First-principles data

Task: estimate the HSE06 result for a Cd-for-Al substitution (Cd_{Al}) (site 2 of 6) in GaAl6NP6 (Cm) (1 out of 18) (remark: doubtful).
Answer: substitutional energy 2.6 eV

Task: estimate the vdW-DF3-opt1 result for Bi substituting for Al (site 2 of 2) in D022 TiAl3 (I4/mmm) (1 in 27) (remark: doubtful: it includes the strain energy of another functional's geometry).
Answer: substitutional energy 1.3 eV

Task: estimate the PBEsol result for Ti substituting for Ta in Ta2Co (I4/mcm) (1 in 16).
Answer: substitutional energy 0.0 eV

Task: estimate the r²SCAN+rVV10 result for a Mg-for-Sn substitution (Mg_{Sn}) in cubic tin(IV) oxide (Pa-3) (1 out of 16).
Answer: substitutional energy 2.2 eV

Q: What does PET-OMat-S (machine-learned potential) give for a Ta-for-Nb substitution (Ta_{Nb}) (site 1 of 2) in Nb3CN2 (R32) (1 out of 24)?
A: The substitutional energy is -0.2 eV.

Q: What does LDA give for Te substituting for As in Rb2SnAs2 (Ibam) (1 in 12) (remark: doubtful: it includes the strain energy of another functional's geometry)?
A: The substitutional energy is -0.1 eV.

Task: estimate the PET-OMat-S (machine-learned potential) result for an Al-for-Sn substitution (Al_{Sn}) in Co4Ga3Sn (R-3m) (1 out of 4).
Answer: substitutional energy -1.5 eV

Task: estimate the optB88-vdW result for a Se-for-Te substitution (Se_{Te}) in nickel monotelluride (NiTe) (R3m) (1 out of 15) (remark: doubtful: it includes the strain energy of another functional's geometry).
Answer: substitutional energy -0.1 eV

Q: What does r²SCAN+SOC give for Al substituting for Si in Ba2Ga3Si (P-6m2) (1 in 4) (remark: doubtful: it includes the strain energy of another functional's geometry)?
A: The substitutional energy is 0.1 eV.

Task: estimate the HSE06 result for a P-for-Se substitution (P_{Se}) in Ba3In2O5Se (P4/mmm) (1 out of 4) (remark: doubtful: it includes the strain energy of another functional's geometry).
Answer: substitutional energy 3.3 eV

Q: What does LDA give for a Ge-for-Sb substitution (Ge_{Sb}) in Cu4InSb (F-43m) (1 out of 4) (remark: doubtful: it includes the strain energy of another functional's geometry)?
A: The substitutional energy is 0.0 eV.

Task: estimate the r²SCAN+rVV10 result for a Re-for-vanadium substitution (Re_{V}) (5-fold site) in divanadium pentoxide (V2O5) (P-1) (1 out of 8) (remark: doubtful: it includes the strain energy of another functional's geometry).
Answer: substitutional energy 3.3 eV

Q: What does PBEsol give for an Al-for-Zn substitution (Al_{Zn}) (next to 2 Ni and 7 Zn) in NiZn6 (Cmcm) (1 out of 24)?
A: The substitutional energy is -0.4 eV.

Q: What does PET-OMat-S (machine-learned potential) give for an As-for-Bi substitution (As_{Bi}) in anti-K2NiF4-type Ca4Bi2O (1 out of 10)?
A: The substitutional energy is -0.7 eV.

Task: estimate the PBEsol result for Ga substituting for In in Ti5In2 (C2/m) (1 in 8).
Answer: substitutional energy -0.6 eV

Q: What does r²SCAN give for a Mo-for-W substitution (Mo_{W}) in V6WGe (Pm-3) (1 out of 4)?
A: The substitutional energy is 0.0 eV.

Q: What does mBEEF give for a W-for-Mo substitution (W_{Mo}) (4-fold site) in MoRuCoSi3 (R3m) (1 out of 6) (remark: doubtful: it includes the strain energy of another functional's geometry)?
A: The substitutional energy is 0.3 eV.

Task: estimate the r²SCAN+SOC result for a Mg-for-Ag substitution (Mg_{Ag}) (site 4 of 5) in Ag5CuAl4 (Pm) (1 out of 20) (remark: doubtful: it includes the strain energy of another functional's geometry).
Answer: substitutional energy 0.0 eV

Q: What does SevenNet-l3i5 (machine-learned potential) give for a Cd-for-In substitution (Cd_{In}) in Sc3In2Al (P4/mmm) (1 out of 8)?
A: The substitutional energy is 0.3 eV.

Task: estimate the r²SCAN result for Ge substituting for Ga in Zr6FeGa2 (P-62m) (1 in 6).
Answer: substitutional energy -0.7 eV

Q: What does PBEsol give for a Pt-for-Hf substitution (Pt_{Hf}) (4-fold site) in Hf3Si2 (P4/mbm) (1 out of 24)?
A: The substitutional energy is -0.1 eV.

Q: What does HSE06 give for a Si-for-Al substitution (Si_{Al}) in Co2FeAl (Fm-3m) (1 out of 8) (remark: doubtful: it includes the strain energy of another functional's geometry)?
A: The substitutional energy is -0.7 eV.

Task: estimate the PET-MAD-S 1.6 (machine-learned potential) result for a Zn-for-Ga substitution (Zn_{Ga}) (site 2 of 3) in Ca2Pd3AuGa4 (C222) (1 out of 12).
Answer: substitutional energy 0.3 eV

Task: estimate the PBEsol result for a Cl-for-O substitution (Cl_{O}) (site 1 of 2) in Zr4O (R-3) (1 out of 6) (remark: doubtful: two programs disagree under PBEsol).
Answer: substitutional energy 4.3 eV

Task: estimate the r²SCAN result for Mg substituting for In in L12 Pt3In (Pm-3m) (1 in 8).
Answer: substitutional energy -0.7 eV

Q: What does rev-vdW-DF2 give for Sb substituting for Cd in SnCdSe2 (P4/mmm) (1 in 8) (remark: doubtful: it includes the strain energy of another functional's geometry)?
A: The substitutional energy is 1.0 eV.

Task: estimate the LDA result for an In-for-Sn substitution (In_{Sn}) in Ti5Ga2Sn (Fmmm) (1 out of 4) (remark: doubtful: it includes the strain energy of another functional's geometry).
Answer: substitutional energy 0.8 eV

Q: What does HSE06 give for Al substituting for W in W (Im-3m) (1 in 32)?
A: The substitutional energy is 0.0 eV.

Task: estimate the r²SCAN result for a S-for-O substitution (S_{O}) (next to 1 W) in h-tungstia (P63/mcm) (1 out of 18).
Answer: substitutional energy 3.2 eV

Q: What does SevenNet-0 (machine-learned potential) give for a N-for-O substitution (N_{O}) (4-fold site) in BaCaRu2O8 (P-1) (1 out of 24)?
A: The substitutional energy is 2.5 eV.

Task: estimate the MS-PBEl result for Si substituting for In in CuHg2InS4 (Pmn21) (1 in 4) (remark: doubtful: it includes the strain energy of another functional's geometry).
Answer: substitutional energy 0.9 eV

Q: What does r²SCAN give for a La-for-Ba substitution (La_{Ba}) in BaSc2ZrO6 (Pmn21) (1 out of 4)?
A: The substitutional energy is 0.2 eV.